Calculated properties

Formula, Symmetry, System, Functional, Remark, Result
CsRbI8, Pc, +2% biaxial strain in the (001) plane, PET-MAD-S 1.6 (machine-learned potential), -, strain energy E_s 1.556 meV/atom; avg. in-plane stress (+ = tension) 0.249 GPa
tetragonal HZO, I41/a, -, PET-OMAD-S (machine-learned potential), -, volume 11.0 Å³ per atom
monoclinic CsCrP2Se7, C2, at 1.5 gigapascals, DFT-PBE, -, volume 28.4 Å³ per atom
hexagonal Nb4CdAlC2, P-6m2, -, DFT-PBE, -, calculated energy band gap 0.00 eV
calcite CaCO3, R-3c, -, DFT-PBEsol, -, energy relative to the Pnma phase -12.23 meV/atom
MgZnCl4, C2/m, -, PBE+D3(BJ), -, formation energy per atom -1.60 eV atom⁻¹
monoclinic Y2GeSnO7, Cm, (010) in-plane biaxial strain of -0.75%, DFT-PBE, -, electron effective mass m* 0.46 m0
trigonal IrCo2Si6, P-3m1, at 5 gigapascals, rev-vdW-DF2, -, DOS near E_F (about ±0.2 eV) 0.335 states/eV per atom
trigonal tin carbide, P3m1, -, TASK, -, m_h* (harmonic average over directions) 0.213 m0
BiVBr6, -, "2D sheet, uniaxial ε = +3% along the shortest lattice translation", DFT-PBE, doubtful: the gap is so narrow that the bands may be crossed or inverted, calculated energy band gap 0.07 eV
tetragonal BiFeO2S, P4mm, +4.5% [110] uniaxial strain, PET-OMat-S (machine-learned potential), -, volume 17.2 Å³ per atom
tetragonal NaMnRhF6, P42nm, -, PBE+U, -, cell parameter a 4.963 Å; lattice constant c 9.902 Å